The neutral O vacancy (site 1 of 4) in ordered Sn0.25Ge0.25Si0.5O2 (P2) (24-atom cell, from the pure elements) was studied in HSE06, where its formation energy equals 4.79 eV.
Neutral antisite Cu on the Pd sublattice in CuMgPd2 (P4/mmm) (32-atom cell, from the pure elements) was studied in PET-MAD-S 1.6 (machine-learned potential) (remark: doubtful: it relaxed to a cell whose proportions differ from the given one's by over 8%), where its formation energy equals 0.70 eV.
Within r2SCAN+D3(BJ), the neutral Si vacancy (next to 3 Ir and 1 Si) in Ir3Si7 (Im-3m) (40-atom cell, Ir-rich) is found to have a formation energy of 1.60 eV.
The neutral H interstitial in B2Co3Lu (P6/mmm) (36-atom cell, from the pure elements) was studied in r²SCAN, where its formation energy equals 0.12 eV.
Within LDA, a neutral Cu vacancy in Ag3Cu (P4/nmm) (32-atom cell, Cu-rich) (remark: doubtful: it includes the strain energy of another functional's geometry) is found to have a formation energy of 1.37 eV.
Within HSE06, a neutral Ge-on-Se antisite in LaYGeSe (R3m) (28-atom cell, from the pure elements) (remark: doubtful: it includes the strain energy of another functional's geometry) is found to have a formation energy of 3.57 eV.
Neutral antisite Se on the Te sublattice (next to 3 Cd and 1 Pb) in Cd3PbSeTe3 (Pmm2) (32-atom cell, from the pure elements) was studied in HSE06, where its formation energy equals -0.31 eV.
Within HSE06, a neutral O vacancy (site 3 of 3) in La2MoO6 (P21/c) (36-atom cell, from the pure elements) (remark: doubtful: two programs disagree under PBEsol) is found to have a formation energy of 3.53 eV.
A neutral Al-on-Ge antisite in Zr3CuAl3Ge2 (P-62m) (27-atom cell, from the pure elements) was studied in r²SCAN, where its formation energy equals 0.55 eV.
Neutral antisite Pt on the Ni sublattice in CoNiPtSi3 (R3m) (24-atom cell, from the pure elements) was studied in MACE-MPA-0 (machine-learned potential), where its formation energy equals -0.25 eV.
Neutral antisite Ti on the Zn sublattice in AlTi2Zn (P4/mmm) (32-atom cell, from the pure elements) was studied in GGA-PBEsol, where its formation energy equals 0.87 eV.
The neutral Sn vacancy (site 2 of 4) in ordered Sn0.5Ge0.5Se (Cm) (48-atom cell, from the pure elements) was studied in GGA-PBEsol (remark: doubtful: it relaxed to a cell whose proportions differ from the given one's by over 8%), where its formation energy equals 0.65 eV.
Within PET-OMat-S (machine-learned potential), a neutral Rh-on-Pt antisite in YRhPt (Imma) (36-atom cell, from the pure elements) is found to have a formation energy of 0.56 eV.
Neutral antisite As on the In sublattice in ordered In0.4Ga0.6As0.8Sb0.2 (I-4m2) (30-atom cell, from the pure elements) was studied in PET-OMAD-S (machine-learned potential), where its formation energy equals 1.21 eV.
Within MS-PBEl, the neutral Rh vacancy in Al8Rh2Ti (Immm) (33-atom cell, from the pure elements) (remark: doubtful: it includes the strain energy of another functional's geometry) is found to have a formation energy of 3.68 eV.
Within HSE06, a neutral Ag-on-Zn antisite (next to 4 Ag and 8 Zn) in Ag4Zn3 (I4/mmm) (35-atom cell, Zn-rich) (remark: doubtful: it includes the strain energy of another functional's geometry) is found to have a formation energy of 0.10 eV.